clean α-Al2O3(0001), surface Al atom (bonded to 3 O, and to N of the adsorbate; 0.4 Å above the adsorbate-free surface's top heavy atom) beside intact adsorbed SiMe3(NHSiMe3), adsorption density 0.73 nm⁻² by PBEsol ΔSCF on r2SCAN+rVV10 geometries (remark: its lab check passed, but had no case like this; its calibration, in a metal, may not carry over) -> EB(Al 2p3/2) (adsorbate-free surface E_vac = 0, calibrated to one experimental line) 78.27 eV